When Br2 adsorbed on monolayer MoS2 (freestanding) (coverage 0.72 per nm², intact) is calculated with r2SCAN+rVV10, the shortest adsorbate–surface Br–S distance is 2.75 Å and the largest Δr(Br–Br) upon adsorption is 0.064 Å.